DFT (r2SCAN) gives orthorhombic TbNiAl2 (Cmcm) a V/N of 17.7 Å^3/atom.